DFT results

rev-vdW-DF2 run on Sb₂STe₂ (P2/m, monoclinic), -2% uniaxial strain along [010] finished: volume = 30 Å³/atom
LDA run on NaNCO (R3m), -2.4% biaxial strain in the (0001) plane finished: hole mass (harmonic mean over directions) = 2.034 m_e, energy relative to the unstrained cell = 2.433 meV/atom, mean in-plane stress, positive in tension = -1.318 GPa
rev-vdW-DF2 run on NiTaF₆ (C2/m, monoclinic) (remark: doubtful) finished: hole mass (harmonic mean over directions) = 4.901 m_e
rSCAN run on zinc-blende NbN (F-43m), at 1.5 GPa finished: density of states within about 0.2 eV of the Fermi level = 0.669 states/eV per atom, mean Fermi velocity = 3.892 10⁵ m/s
PBEsol run on La₂Pt (Pnma, orthorhombic) finished: formation energy = -0.8 eV/atom
HSE06 run on CoFe₂Se₄ (C2/m, monoclinic) finished: density of states within about 0.2 eV of the Fermi level = 0.268 states/eV per atom, spin polarisation near the Fermi level = 95.27 %, largest spin moment on one atom = 3.356 μB
SevenNet-0 (machine-learned potential) run on Ba₃SrPb₂O₆ (P-3m1, trigonal) finished: formation energy = -2.1 eV/atom
PBEsol run on CuW₈ (I4/mmm, tetragonal) finished: density of states within about 0.2 eV of the Fermi level = 0.756 states/eV per atom
PBEsol run on Li₃AgSc₈Ni₄ (I4/mmm, tetragonal) finished: density of states within about 0.4 eV of the Fermi level = 0.854 states/eV per atom
HSE06 run on ordered GaSb₀.₅P₀.₅ (Pmc2₁, orthorhombic) finished: calculated band gap = 0.9 eV
TPSS run on Mg₂FeH₆ (Fm-3m, cubic) finished: calculated smallest direct gap = 2.097 eV
CHGNet 0.3.0 (machine-learned potential) run on white tin (Sn) finished: energy relative to the diamond structure = -134.2 meV/atom
r²SCAN run on Pb₃CdTe₄ (P-43m, cubic) finished: formation energy = -0.3 eV/atom
N12-SX run on In₂Al₄P₅Sb (P3m1, trigonal), +1.5% biaxial strain in the (10-10) plane, other dimensions held finished: calculated smallest direct gap = 1.264 eV
r²SCAN run on CsLaS2 (R-3m), -0.8% biaxial strain in the (11-20) plane (remark: doubtful) finished: hole mass (harmonic mean over directions) = 0.838 m_e
r²SCAN run on LaAuTe₂ (Pc, monoclinic) (remark: doubtful: two programs disagree under PBEsol) finished: lattice constant b = 9.783 Å
r²SCAN run on Co2Au3In2Bi (Pmm2), at 8 GPa finished: density of states within about 0.2 eV of the Fermi level = 0.532 states/eV per atom, spin polarisation near the Fermi level = -36.03 %, largest spin moment on one atom = 1.590 μB
PET-MAD-S 1.6 (machine-learned potential) run on Mg5Ag3 (Cmmm) (remark: without LO-TO splitting) finished: highest zone-center phonon = 331 cm-1
HSE06+D3(BJ) run on α-SnO (P4/nmm, tetragonal), +2.4% uniaxial strain along [110] finished: calculated smallest direct gap = 2.343 eV, energy relative to the unstrained cell = 5.700 meV/atom, uniaxial stress, positive in tension = 4.590 GPa [observed: unstrained SnO (P4/nmm): smallest direct gap 2.27 eV]
PET-OMat-S (machine-learned potential) run on CoPt₅ (Cmmm, orthorhombic) finished: bulk modulus = 219 GPa
optB88-vdW run on In₄Sn₃PbTe₄ (Pm, monoclinic) (remark: doubtful: so small a gap may close between the k-points) finished: calculated band gap = 0.0 eV
LDA run on Au₃Mg (I4/mmm, tetragonal) finished: calculated band gap = 0.0 eV
GLLB-SC run on Hf₃Si₃N₈ (C2, monoclinic) finished: electron effective mass = 0.73 m_e
HSE06+BSE run on NaCuSe (Cmme), -1% biaxial strain in the (001) plane finished: median energy of the optical transitions = 4.668 eV